Crystal & Space group & Case & Method & Computed largest gap near EF [eV] & Computed E_LUMO − E_HOMO [eV] & measured \\
\hline
GeS2 & Fdd2 & Si substituting for Ge (site 1 of 2), 1 in 12 & HSE & 3.618 & 3.618 & undoped GeS2 (phase not stated): band gap = 3.4 eV \\